Simulation summary

Compound	System	Theory	Result
gaseous SbMe2(tBu)⁺	doublet, cation of: (tert-butyl)dimethylantimony	ωB97X-D3(BJ)	Hirshfeld atomic charge of Sb 0.61 e; Hirshfeld charge on each CH3 ligand 0.07 e; net charge on the tert-butyl ligand from Hirshfeld population analysis 0.24 e; Hirshfeld spin population on the Sb atom 0.68; Hirshfeld spin population ρ_spin of each coordinated methyl group 0.07; Hirshfeld spin population on the tert-butyl ligand 0.18
gaseous Sb(SMe)3⁻	doublet, anion of: tris(methanethiolato)antimony	ωB97X-D3(BJ)	Hirshfeld atomic charge of Sb 0.07 e; least positive Hirshfeld charge on one methanethiolato ligand -0.41 e; most positive Hirshfeld charge on one methanethiolato ligand -0.26 e; Hirshfeld spin population on the Sb atom 0.62; lowest Hirshfeld spin population on one methanethiolato ligand 0.07; highest Hirshfeld spin population on one methanethiolato ligand 0.18